Task: estimate the r2SCAN result for F_O in amorphous In-Zn oxide (In:Zn = 1:2) (remark: a learned potential made the glass; not checked against measurements).
Answer: standard deviation over sites of the reaction energy for filling the O vacancy from ½F₂ (charge +2 when empty, +1 when filled, Fermi level at the CBM) 0.79 eV